Relaxed structures from a DFT study of these cases:
- solid Fe(C8H7F3NOS)2 (C8H7F3NOS has SMILES Cc1nc(C=C([O-])C(F)(F)F)sc1C); molecular crystal
- gaseous Fe(C8H7F3NOS)2 (C8H7F3NOS has SMILES Cc1nc(C=C([O-])C(F)(F)F)sc1C)

They can include metastable forms, forms that only their symmetry keeps from distorting, and reference structures, such as a clean host or a free molecule. Many lattices were held, and may come from another functional.

The crystal (Fe(C8H7F3NOS)2, net moment 16 μB), relaxed in rev-vdW-DF2 with the lattice free:
{"group": "C2/c", "cell": {"a": 12.253, "b": 17.338, "c": 18.126, "beta": 103.69}, "sites": [["C", "8f", 0.0059, 0.0015, 0.6134], ["C", "8f", 0.0378, 0.2844, 0.6391], ["C", "8f", 0.0737, 0.2605, 0.5683], ["C", "8f", 0.0889, 0.3154, 0.517], ["C", "8f", 0.0968, 0.0431, 0.8967], ["C", "8f", 0.1128, 0.2971, 0.446], ["C", "8f", 0.1301, 0.0939, 0.1044], ["C", "8f", 0.1386, 0.227, 0.3453], ["C", "8f", 0.1414, 0.2996, 0.3154], ["C", "8f", 0.1522, 0.1526, 0.3071], ["C", "8f", 0.1563, 0.3227, 0.239], ["C", "8f", 0.1594, 0.1691, 0.0737], ["C", "8f", 0.1771, 0.4428, 0.8083], ["C", "8f", 0.1956, 0.4382, 0.0557], ["C", "8f", 0.1976, 0.0158, 0.9389], ["C", "8f", 0.2013, 0.0464, 0.1544], ["F", "8f", 0.0356, 0.3623, 0.6488], ["F", "8f", 0.0684, 0.2573, 0.8623], ["F", "8f", 0.1062, 0.2546, 0.7038], ["F", "8f", 0.1264, 0.4736, 0.0955], ["F", "8f", 0.1341, 0.4322, 0.9825], ["F", "8f", 0.2141, 0.365, 0.0837], ["Fe", "8f", 0.1092, 0.1292, 0.4787], ["H", "8f", 0.0805, 0.3761, 0.5303], ["H", "8f", 0.0805, 0.1136, 0.3059], ["H", "8f", 0.0943, 0.0992, 0.8692], ["H", "8f", 0.1058, 0.2161, 0.0862], ["H", "8f", 0.1109, 0.3764, 0.219], ["H", "8f", 0.1226, 0.4676, 0.8426], ["H", "8f", 0.1233, 0.2779, 0.1967], ["H", "8f", 0.1454, 0.1665, 0.0113], ["H", "8f", 0.1553, 0.47, 0.7518], ["H", "8f", 0.1566, 0.3812, 0.8007], ["H", "8f", 0.1587, 0.1621, 0.2484], ["H", "8f", 0.2287, 0.1221, 0.3376], ["H", "8f", 0.2454, 0.3318, 0.2393], ["H", "8f", 0.2475, 0.1846, 0.0974], ["N", "8f", 0.0204, 0.0672, 0.0822], ["N", "8f", 0.1224, 0.2258, 0.4186], ["O", "8f", 0.082, 0.1855, 0.5627], ["O", "8f", 0.2161, 0.0497, 0.4757], ["S", "8f", 0.1262, 0.3683, 0.3814], ["S", "8f", 0.1295, 0.0347, 0.6726]]}

A free molecule (16 C, 6 F, 1 Fe, 14 H, 2 N, 2 O and 2 S atoms, net moment 4 μB), relaxed in rev-vdW-DF2:
43
pbc="F F F"
H 0.751 1.4 -4.143
H 0.809 -1.265 4.175
H -1.79 -3.919 -3.657
H -3.171 -2.897 -3.209
H -2.35 -3.872 -1.972
H -3.747 2.301 3.067
H -3.055 3.406 1.86
H -2.581 3.543 3.567
H -1.338 -3.406 -0.163
H -0.998 -1.884 0.696
H 0.344 -2.92 0.168
H -1.276 1.688 -0.743
H -0.154 2.936 -0.164
H -1.906 3.127 0.097
F 2.142 3.282 -4.111
F 2.04 4.109 -2.076
F 3.776 2.915 -2.688
F 2.625 -3.708 2.172
F 4.106 -2.237 2.85
F 2.502 -2.883 4.206
O 2.013 1.491 -1.048
O 2.194 -1.129 1.135
S -0.856 -0.978 -3.811
S -1.166 0.804 3.769
C 0.882 1.054 -3.12
C 0.921 -0.899 3.157
C 0.18 -0.112 -2.715
C 0.047 0.131 2.72
C -1.256 -2.13 -2.575
C -1.705 1.876 2.515
C -0.599 -1.814 -1.414
C -0.957 1.68 1.382
C 1.726 1.759 -2.291
C 1.907 -1.447 2.366
N 0.201 -0.68 -1.496
N 0.021 0.699 1.5
C -2.188 -3.26 -2.868
C -2.828 2.828 2.765
C -0.655 -2.549 -0.114
C -1.085 2.4 0.078
C 2.421 3.012 -2.802
C 2.783 -2.564 2.909
Fe 1.271 0.109 0.026

A free molecule (16 C, 6 F, 1 Fe, 14 H, 2 N, 2 O and 2 S atoms, net moment 4 μB), relaxed in rev-vdW-DF2:
43
pbc="F F F"
H 0.838 1.408 -4.122
H 0.697 -1.275 4.191
H -3.052 -2.939 -3.329
H -2.276 -3.896 -2.05
H -1.644 -3.952 -3.709
H -2.617 3.585 3.518
H -3.792 2.35 3.023
H -3.08 3.435 1.81
H 0.349 -2.938 0.16
H -1.325 -3.421 -0.21
H -1.003 -1.902 0.66
H -1.25 1.708 -0.761
H -0.144 2.956 -0.151
H -1.903 3.143 0.066
F 2.207 3.307 -4.042
F 2.037 4.119 -2.007
F 3.806 2.952 -2.578
F 4.01 -2.279 2.928
F 2.372 -2.913 4.247
F 2.524 -3.726 2.211
O 2.022 1.494 -0.995
O 2.151 -1.135 1.182
S -0.75 -0.99 -3.843
S -1.245 0.818 3.753
C 0.946 1.059 -3.097
C 0.834 -0.906 3.176
C 0.243 -0.115 -2.715
C -0.022 0.134 2.725
C -1.173 -2.149 -2.621
C -1.751 1.897 2.49
C -0.556 -1.827 -1.44
C -0.985 1.694 1.371
C 1.762 1.767 -2.244
C 1.832 -1.458 2.404
N 0.234 -0.684 -1.496
N -0.02 0.703 1.506
C -2.082 -3.29 -2.944
C -2.865 2.864 2.723
C -0.643 -2.566 -0.144
C -1.081 2.417 0.066
C 2.454 3.031 -2.728
C 2.683 -2.589 2.958
Fe 1.256 0.108 0.056
